First-principles data

Al3SbTe2Se (Pc, no. 7)
functional: HSE06 hybrid DFT
computed energy gap: 2.42 eV

CsAsSe2 (C2/c, no. 15)
functional: HSE06 hybrid DFT
computed minimum direct energy gap: 2.68 eV
computed energy gap including spin-orbit interaction: 2.49 eV